{"compound": "orthorhombic VMo₂ZrS₈", "space_group": "Imm2, no. 44", "system": "Sc substitutional on Mo, on 1 of 4 sublattice sites", "method": "r2SCAN", "density of states within about 0.4 eV of the Fermi level [states/eV per atom]": 0.391, "spin polarisation near the Fermi level [%]": 20.41, "net spin moment of the cell [μB]": 3.564, "largest spin moment on one atom [μB]": 1.045}
{"compound": "orthorhombic Mn₅B₂Ge", "space_group": "Fmmm, no. 69", "system": "neutral Ge monovacancy, calculated in a cell of 32 atoms", "method": "PBEsol+DMFT", "largest lasting moment of a d shell in the paramagnet [μB]": 1.886, "largest instantaneous moment of a d shell [μB]": 2.631}
{"compound": "monoclinic Si₃CSn₂", "space_group": "Cm, no. 8", "system": "neutral Si monovacancy (site 3 of 3), calculated in a cell of 36 atoms", "method": "MS2", "density of states within about 0.4 eV of the Fermi level [states/eV per atom]": 0.193}
{"compound": "tetragonal Pd₃Pt₅", "space_group": "P4/mmm, no. 123", "system": "neutral Pd monovacancy (site 2 of 2), calculated in a cell of 32 atoms", "method": "r2SCAN", "density of states within about 0.4 eV of the Fermi level [states/eV per atom]": 1.447}
{"compound": "alpha-ZrSi(110) slab", "system": "thickness t = 5.0 Å", "method": "HSE06", "remark": "doubtful", "work function [eV]": 4.14}
{"compound": "orthorhombic Cu₂InAl₃", "space_group": "Fmm2, no. 42", "method": "LDA", "remark": "doubtful: it includes the strain energy of another functional's geometry", "energy of mixing from Al2Cu and In2Cu in the I4/mcm structure [meV/atom]": 49.63}
{"compound": "L12 FeNi₃", "system": "Re substitutional on Ni, on 1 of 24 sublattice sites", "method": "r2SCAN", "density of states within about 0.4 eV of the Fermi level [states/eV per atom]": 0.674, "spin polarisation near the Fermi level [%]": -46.38, "largest spin moment on one atom [μB]": 3.196}
{"compound": "Au4AlP10", "space_group": "R3m", "system": "neutral Al-on-Au antisite (4-fold site), 30-atom cell", "method": "LDA", "density of states within about 0.4 eV of the Fermi level [states/eV per atom]": 0.155}